First-principles data

compound, functional, remark, electronic energy of reaction [eV], "ΔG_rxn (200 °C, each gas at 1 bar) [eV]", "ΔG_rxn (300 °C, each gas at 1 bar) [eV]", "ΔG_rxn (400 °C, each gas at 1 bar) [eV]"
reaction Rh(C2H4)2Cp(g) → Rh(s) + 23/4 C(s) + 13/4 CH4(g), RPBE//rev-vdW-DF2, "this method missed its lab check, putting depositions too far uphill", -3.99, -5.27, -5.51, -5.74
the reaction MoHCp(CO)3(g) → Mo(s) + 1/2 C2H4(g) + 2 C2H2(g) + 3 CO(g), r²SCAN+rVV10//rev-vdW-DF2, "this method missed its lab check, putting depositions too far uphill", 7.43, 3.81, 3.11, 2.42
the reaction W(CH3)6(g) + 2 SiH3CH3(g) → WSi2(s) + C2H6(g) + 6 CH4(g), r²SCAN+rVV10//rev-vdW-DF2, "this method missed its lab check, putting depositions too far uphill", -8.57, -10.27, -10.70, -11.10
"conversion of 2 Ru(CO)4 and 3 SiH3N(CH3)2 gas molecules into one formula unit of solid Ru2Si3 plus 3 CH3NCH2, 8 CO and 6 H2 in the gas phase", RPBE//rev-vdW-DF2, "this method missed its lab check, putting depositions too far uphill", 4.63, -3.68, -5.19, -6.69